Formula  Case  Theory  (-1/-2) thermodynamic transition level above the valence band edge [eV]  (-1/-2) thermodynamic transition level below the conduction band edge [eV]
B8 BaO  Ni substitutional on Ba  r²SCAN with HSE06 band edges  3.40  0.41